First-principles data

With RPBE, we obtain for tetragonal Ta<sub>3</sub>Te<sub>2</sub>(001) (space group I4/mmm) a ΔE_S (RPBE) of 1.24 eV.
Calculations on monoclinic Rh<sub>2</sub>SnTe(001) (space group P2<sub>1</sub>/m) with RPBE yield a ΔE_S (RPBE) of -0.47 eV.